Calculated properties

HSE06 with spin–orbit coupling predicts that electrons in Cu2ZnSnSeS3 (space group P1) has an absolute Seebeck coefficient S(T = 300 K) at doping level N = 1e+18 cm⁻³ of -263 μV K⁻¹, an absolute Seebeck coefficient S(T = 300 K) at doping level N = 1e+19 cm⁻³ of -102 μV K⁻¹ and an absolute Seebeck coefficient S(T = 300 K) at doping level N = 1e+20 cm⁻³ of -34 μV K⁻¹.
DFT-r2SCAN predicts that MgInGaS4 (space group I-4) has a Mg root mean square displacement (1D RMSD) at 0 K of 0.060 Å, an In root mean square displacement (1D RMSD) at 0 K of 0.042 Å, a Ga root mean square displacement (1D RMSD) at 0 K of 0.044 Å and a S root mean square displacement (1D RMSD) at 0 K of 0.054 Å.
r²SCAN+U predicts that V2TiO4 (space group Fd-3m) has a Ti root mean square displacement (1D RMSD) at 0 K of 0.038 Å, a V root mean square displacement (1D RMSD) at 0 K of 0.039 Å and an O root mean square displacement (1D RMSD) at 0 K of 0.055 Å.
DFT-r2SCAN gives MgAs2O6 (space group P-31m) (at 600 kelvin) a median velocity of phonons carrying heat along the best-conducting direction of 3.4 km s⁻¹ and a median lifetime of the phonons responsible for heat conduction along the easiest heat-flow direction of 3.7 ps.
Measurements on Al2O3 (R-3c) find an electronic permittivity of 3.1 (single crystal, 300 K). Measurements on Al2O3 (corundum, R-3c) find a size of the birefringence of 0.008 (ruby and sapphire varieties). Measurements on Al2O3 (phase not stated) find a refractive index of 1.77 (approximate). DFT-HSE06 predicts that bixbyite Al2O3 (space group Ia-3) has an electronic dielectric constant of 3.01, a RI of 1.74, an optical anisotropy Δn of 0.000, a sub-bandgap reflectance of 0.072 and an electronic part of the polarisability (αel) of 4.20 Å³ per formula unit.
DFT-r2SCAN gives CuGeIrS4 (space group Imma) an αe of 0.286, a conduction-band polaron binding energy of 7.5 meV, an effective mass of the electron polaron of 0.47 m_e, a hole Fröhlich coupling constant of 0.398, a polaronic binding energy of a hole of 10 meV and a m_pol (holes) of 0.63 m_e.
DFT-r2SCAN gives ZnH2C4O4 (space group C2/c) an average vibrational frequency of the zinc atoms of 180 cm⁻¹, an average vibrational frequency of the hydrogen atoms of 1660 cm⁻¹, an average vibrational frequency of the carbon atoms of 899 cm⁻¹ and an average vibrational frequency of the oxygen atoms of 514 cm⁻¹.
DFT-r2SCAN gives BaY2O4 (space group Fd-3m) an average vibrational frequency of the barium atoms of 111 cm⁻¹, an average vibrational frequency of the yttrium atoms of 187 cm⁻¹ and an average vibrational frequency of the oxygen atoms of 367 cm⁻¹.
DFT-r2SCAN gives ZrAuIn (space group F-43m) a Zr root mean square displacement (1D RMSD) at 0 K of 0.035 Å, an Au root mean square displacement (1D RMSD) at 0 K of 0.030 Å and an In root mean square displacement (1D RMSD) at 0 K of 0.036 Å.
DFT-r2SCAN predicts that cubic SnNb3 has a dNN(Nb–Nb) of 2.65 Å and a Nb–Sn nearest-neighbor distance of 2.97 Å.
r²SCAN+rVV10 gives SbAsO4 (space group P21/m) (remark: without LO-TO splitting) a maximum zone-center phonon frequency (no LO-TO splitting) of 899 cm⁻¹.
DFT-r2SCAN predicts that BaNbF7 (space group P21/m) has a Ba root mean square displacement (1D RMSD) at 0 K of 0.039 Å, a Nb root mean square displacement (1D RMSD) at 0 K of 0.036 Å and a F root mean square displacement (1D RMSD) at 0 K of 0.070 Å.